Computed values

crystal & space group & system & functional & remark & E_vac − E_VBM [eV] & expt. \\
\hline
Ga2InTe3 & - & neutral Ga on the Te site (site 6 of 6) in a sheet, 36-atom simulation cell & HSE06 & doubtful & 5.08 & - \\
SrCaGe & F-43m & (110) surface, 5.2 Å film & HSE06 & - & 2.98 & - \\
Pt3S2Se2Te2 & - & freestanding sheet & LDA & - & 5.34 & - \\
Cd2HgS2Se & Imm2 & (010) surface plane, film 4.2 angstroms in thickness & HSE06 & - & 6.07 & - \\
H6K2Mn & Fm-3m & (110) surface plane, film 5.7 angstroms in thickness & MS0 & - & 6.09 & - \\
AgIn2AsSe2 & I-4m2 & (100) surface, 8.5 Å film & r2SCAN & - & 4.70 & - \\
H2KN & P21212 & (100) surface plane, film 9.2 angstroms in thickness & PBEsol+D3(BJ) & - & 3.35 & - \\
AsCdSbSn & R3m & (11-20) surface plane, film 8.9 angstroms in thickness & HSE06 & - & 5.14 & - \\
AsP3 & Pm & freestanding sheet, 2-layer-thick film & r2SCAN & doubtful & 5.48 & - \\
Hg2Zn2SeTe3 & P3m1 & (11-20) surface, 6.6 Å film & r2SCAN & - & 5.62 & - \\
Ca2I6Mn & P-31m & freestanding sheet, 1 monolayer & LDA & - & 6.03 & - \\
InS2Sc & - & (11-20) slab, thickness: approx. 7 Å, indexing: ordered cell, substitution: O for outermost S & HSEsol & - & 4.82 & - \\
zinc-blende CdSe & F-43m & (110) surface, 8.6 Å film & PBEsol & - & 5.70 & CdSe (wurtzite, P63mc): ionisation energy = 6.62 eV ((110) face, photothreshold) \\
Ba2HgAsBi & Cmc21 & (100) surface, 4.8 Å film & HSE06 & - & 2.74 & - \\
In2Ga3PSb4 & R3m & (11-20) surface, 6.5 Å film & HSE12s+SOC & - & 5.10 & - \\
GeMg2O8Si2 & C2/m & (001) surface plane, film 7.6 angstroms in thickness & r2SCAN & - & 7.11 & - \\
Cd3Se2Te & Imm2 & (010) surface plane, film 13.2 angstroms in thickness & r2SCAN+SOC & - & 5.52 & - \\
Cd5ZnTe6 & P31m & (10-10) surface, 20.4 Å film & r2SCAN+rVV10 & - & 5.49 & - \\
MgCd3S2Te2 & Cm & (010) surface, 6.5 Å film & HSE06 & - & 6.09 & - \\
MoSeTe3W & - & neutral Mo on the W site in a sheet, 36-atom simulation cell & PBEsol & doubtful & 5.06 & - \\
CsVI3 & P63/mmc & (10-10) surface, 20.7 Å film & HSE06 & not the ground state & 5.09 & - \\
HfGeSi2O8 & Cmm2 & (010) surface, 9.5 Å film & PBEsol & - & 6.84 & - \\
ordered Cs0.5Na2.5Bi & P3m1 & (11-20) surface plane, film 5.4 angstroms in thickness & N12-SX & - & 2.42 & - \\
epsilon-indium monoselenide & - & freestanding sheet, 3-layer-thick film & rev-vdW-DF2 & - & 5.68 & - \\